DFT results

We ran revPBE on neutral Mg$_{\mathrm{Ge}}$ in rhombohedral ordered MgGe$_{0.5}$Si$_{0.5}$O$_3$ [R3] (40 atoms per supercell, pure elements as reference) (remark: doubtful: it includes the strain energy of another functional's geometry) and found that its defect formation energy is 2.11 eV.

We ran r2SCAN+D3(BJ) on neutral V$_{\mathrm{Ga}}$ (site 2 of 2) in 3R-gallium selenide (Se-rich limit, 28-atom supercell) (remark: doubtful: it includes the strain energy of another functional's geometry) and found that its defect formation energy is 1.84 eV.

When neutral V$_{\mathrm{Be}}$ in hexagonal beryllium [P6$_3$/mmc] (36 atoms per supercell, pure elements as reference) is calculated with DFT (PBE) (remark: doubtful), the defect formation energy is 0.91 eV. Measurements on Be (hcp, P63/mmc) find a vacancy formation energy of 0.86 eV.

We ran DFT (PBEsol) on a neutral Ti vacancy in Ti2ZnSn [Pmmm] (32-atom cell, from the pure elements) and found that its defect formation energy is 1.52 eV.

When a neutral Te interstitial in WMoTe4 [P-6m2] (24-atom cell, from the pure elements) is calculated with rev-vdW-DF2, the defect formation energy is 4.05 eV.

We ran PET-MAD-S 1.6 (machine-learned potential) on neutral V$_{\mathrm{N}}$ (site 2 of 3) in trigonal Nb$_8$CN$_7$ [P$\bar{3}$m1] (32 atoms per supercell, pure elements as reference) and found that its defect formation energy is 2.10 eV.

When neutral V$_{\mathrm{Mg}}$ in rocksalt magnesium sulfide [Fm$\bar{3}$m] (Mg-rich limit, 32-atom supercell) is calculated with DFT (PBE), the defect formation energy is 5.27 eV.

When a neutral Se interstitial in rock-salt BaSe [Fm-3m] (32-atom cell, Ba-rich) is calculated with DFT (PBEsol), the defect formation energy is 5.42 eV.

We ran DFT-LDA on neutral V$_{\mathrm{Bi}}$ (next to 4 Se and 2 Te) in a sheet of BiSbSeTe$_2$ (20 atoms per supercell, pure elements as reference) (remark: doubtful: it includes the strain energy of another functional's geometry) and found that its defect formation energy is 3.06 eV.

When a neutral La vacancy in rock-salt LaSb [Fm-3m] (32-atom cell, Sb-rich) is calculated with DFT (PBEsol), the defect formation energy is 3.14 eV.

We ran MACE-MPA-0+D3(BJ) (machine-learned potential) on neutral O$_{\mathrm{i}}$ in cristobalite-type boron phosphate (48 atoms per supercell, pure elements as reference) and found that its defect formation energy is 2.30 eV.

When neutral V$_{\mathrm{Te}}$ (site 2 of 4) in orthorhombic HfGeTe$_4$ [Cmc2$_1$] (36 atoms per supercell, pure elements as reference) is calculated with DFT (PBE) (remark: doubtful: it includes the strain energy of another functional's geometry), the defect formation energy is 0.11 eV.